First-principles data

Calculations on technetium replacing hafnium in monoclinic hafnia (P21/c, #14) (net spin 2 μB at charge +1 and 3 μB at charge 0) with DD-r2SCAN yield a ΔQ (+1/0) of 3.58 amu^½ Å and a max. atomic displacement, +1/0 of 0.36 Å. With DD-r2SCAN, we obtain for a platinum interstitial in beta-silicon nitride (net spin 0 μB at charge +2 and 1 μB at charge +1) (remark: the spin is unsure) a ΔQ (+2/+1) of 1.66 amu^½ Å and a max. atomic displacement, +2/+1 of 0.18 Å. Calculations on rhenium replacing gallium in hexagonal gallium nitride (net spin 1 μB at charge +1 and 0 μB at charge 0) with DD-r2SCAN yield a ΔQ (+1/0) of 1.55 amu^½ Å and a max. atomic displacement, +1/0 of 0.09 Å. Calculations on a nitrogen-vacancy complex in diamond cubic silicon (Fd-3m, #227) (net spin 1 μB at charge 0 and 0 μB at charge -1) with DD-r2SCAN (remark: the spin is unsure) yield a ΔQ (0/-1) of 4.03 amu^½ Å and a max. atomic displacement, 0/-1 of 0.41 Å. With HISS, we obtain for a hydrogen interstitial in 4H-silicon carbide (net spin 1 μB at charge 0 and 0 μB at charge -1, in a metastable form at charge -1) (remark: one charge is never the lowest (negative U)) a ΔQ (0/-1) of 1.14 amu^½ Å and a max. atomic displacement, 0/-1 of 0.21 Å. With DD-r2SCAN, we obtain for phosphorus replacing oxygen in quartz (silica) (P3221, #154) (net spin 1 μB at charge +2 and 2 μB at charge +1, in a metastable form at charge +1) (remark: it has rearranged away from the named sites) a ΔQ (+2/+1) of 9.29 amu^½ Å and a max. atomic displacement, +2/+1 of 0.76 Å.